formula; symmetry; method; valence-band hole effective mass within the ab plane [m_0]; c-axis hole mass mh,c [m_0]
BaMnO3 (barium manganese oxide); P-6m2, No. 187; r2SCAN+U; 3.5; 8.8